{"compound": "CuIn₂PS₂", "space_group": "Cm", "method": "a calculation of effective masses (r2SCAN on HSE06's structure, without spin-orbit coupling)", "energy separation between the CBM and the opposite-spin conduction band edge [eV]": 0.00, "interband spacing to the next-higher band at the electron band edge [eV]": 2.23, "minimum energy spacing between the highest and second-highest valence bands near the band edge [eV]": 0.03, "hole effective mass in the lightest direction [m0]": 0.28, "highest hole effective mass in any crystal direction [m0]": 9.79, "splitting between the spin-up and spin-down valence band maxima [eV]": 0.00}
{"compound": "Bi2GeS4", "space_group": "R-3m", "method": "r²SCAN", "energy separation between the CBM and the opposite-spin conduction band edge [eV]": 0.00, "interband spacing to the next-higher band at the electron band edge [eV]": 0.97, "minimum energy spacing between the highest and second-highest valence bands near the band edge [eV]": 0.69, "hole effective mass in the lightest direction [m0]": 0.37, "highest hole effective mass in any crystal direction [m0]": 0.48, "splitting between the spin-up and spin-down valence band maxima [eV]": 0.00}
{"compound": "Zn2SnS4", "space_group": "I-42m", "method": "a calculation of effective masses (r2SCAN on HSE06's structure, without spin-orbit coupling)", "energy separation between the CBM and the opposite-spin conduction band edge [eV]": 0.00, "interband spacing to the next-higher band at the electron band edge [eV]": 1.37, "minimum energy spacing between the highest and second-highest valence bands near the band edge [eV]": 0.00, "hole effective mass in the lightest direction [m0]": 1.00, "highest hole effective mass in any crystal direction [m0]": 1.03, "splitting between the spin-up and spin-down valence band maxima [eV]": 0.00}
{"compound": "In₄Sb₂Se₉", "space_group": "P2₁/m", "method": "a calculation of effective masses (r2SCAN on HSE06+D3's structure, without spin-orbit coupling)", "energy separation between the CBM and the opposite-spin conduction band edge [eV]": 0.00, "interband spacing to the next-higher band at the electron band edge [eV]": 0.25, "minimum energy spacing between the highest and second-highest valence bands near the band edge [eV]": 0.01, "hole effective mass in the lightest direction [m0]": 0.67, "highest hole effective mass in any crystal direction [m0]": 3.84, "splitting between the spin-up and spin-down valence band maxima [eV]": 0.00}
{"compound": "TlTaO₃", "space_group": "C2/m", "method": "a calculation of effective masses (r2SCAN on HSE06's structure, without spin-orbit coupling)", "energy separation between the CBM and the opposite-spin conduction band edge [eV]": 0.00, "interband spacing to the next-higher band at the electron band edge [eV]": 0.70, "minimum energy spacing between the highest and second-highest valence bands near the band edge [eV]": 0.07, "hole effective mass in the lightest direction [m0]": 1.63, "highest hole effective mass in any crystal direction [m0]": 12.87, "splitting between the spin-up and spin-down valence band maxima [eV]": 0.00}
{"compound": "Zn₂InPN₄", "space_group": "Pc", "method": "a calculation of effective masses (r2SCAN on HSE06's structure, without spin-orbit coupling)", "energy separation between the CBM and the opposite-spin conduction band edge [eV]": 0.00, "interband spacing to the next-higher band at the electron band edge [eV]": 2.38, "minimum energy spacing between the highest and second-highest valence bands near the band edge [eV]": 0.26, "hole effective mass in the lightest direction [m0]": 0.78, "highest hole effective mass in any crystal direction [m0]": 1.94, "splitting between the spin-up and spin-down valence band maxima [eV]": 0.00}
{"compound": "GeSiS₄", "space_group": "I4̄", "method": "a calculation of effective masses (r2SCAN on HSE06's structure, without spin-orbit coupling)", "energy separation between the CBM and the opposite-spin conduction band edge [eV]": 0.00, "interband spacing to the next-higher band at the electron band edge [eV]": 1.32, "minimum energy spacing between the highest and second-highest valence bands near the band edge [eV]": 0.20, "hole effective mass in the lightest direction [m0]": 1.61, "highest hole effective mass in any crystal direction [m0]": 1.62, "splitting between the spin-up and spin-down valence band maxima [eV]": 0.00}
{"compound": "Ca₂PbO₄", "space_group": "Pbam", "method": "a calculation of effective masses (r2SCAN on HSE06's structure, without spin-orbit coupling)", "energy separation between the CBM and the opposite-spin conduction band edge [eV]": 0.00, "interband spacing to the next-higher band at the electron band edge [eV]": 1.30, "minimum energy spacing between the highest and second-highest valence bands near the band edge [eV]": 0.22, "hole effective mass in the lightest direction [m0]": 1.23, "highest hole effective mass in any crystal direction [m0]": 4.83, "splitting between the spin-up and spin-down valence band maxima [eV]": 0.00}
{"compound": "beta-PbO", "space_group": "Pbcm", "method": "r²SCAN", "energy separation between the CBM and the opposite-spin conduction band edge [eV]": 0.00, "interband spacing to the next-higher band at the electron band edge [eV]": 0.23, "minimum energy spacing between the highest and second-highest valence bands near the band edge [eV]": 0.05, "hole effective mass in the lightest direction [m0]": 3.07, "highest hole effective mass in any crystal direction [m0]": 3.74, "splitting between the spin-up and spin-down valence band maxima [eV]": 0.00}
{"compound": "Bi₂AsS₂", "space_group": "C2/m", "method": "r²SCAN", "energy separation between the CBM and the opposite-spin conduction band edge [eV]": 0.00, "interband spacing to the next-higher band at the electron band edge [eV]": 0.62, "minimum energy spacing between the highest and second-highest valence bands near the band edge [eV]": 0.25, "hole effective mass in the lightest direction [m0]": 0.20, "highest hole effective mass in any crystal direction [m0]": 0.50, "splitting between the spin-up and spin-down valence band maxima [eV]": 0.00}
{"compound": "β-K2SO4-type Ba₂SiO₄", "method": "a calculation of effective masses (r2SCAN on HSE06's structure, without spin-orbit coupling)", "energy separation between the CBM and the opposite-spin conduction band edge [eV]": 0.00, "interband spacing to the next-higher band at the electron band edge [eV]": 0.20, "minimum energy spacing between the highest and second-highest valence bands near the band edge [eV]": 0.00, "hole effective mass in the lightest direction [m0]": 1.61, "highest hole effective mass in any crystal direction [m0]": 22.99, "splitting between the spin-up and spin-down valence band maxima [eV]": 0.00}
{"compound": "CaGa₄O₇", "space_group": "C2/c", "method": "a calculation of effective masses (r2SCAN on HSE06's structure, without spin-orbit coupling)", "energy separation between the CBM and the opposite-spin conduction band edge [eV]": 0.00, "interband spacing to the next-higher band at the electron band edge [eV]": 2.96, "minimum energy spacing between the highest and second-highest valence bands near the band edge [eV]": 0.24, "hole effective mass in the lightest direction [m0]": 0.98, "splitting between the spin-up and spin-down valence band maxima [eV]": 0.00, "energy separation between the highest and second-highest valence bands at the VBM k-point [eV]": 0.32}